Calculated properties

Task: estimate the r2SCAN meta-GGA result for InNi6V (P4/mmm, tetragonal).
Answer: volume 11.7 A^3/atom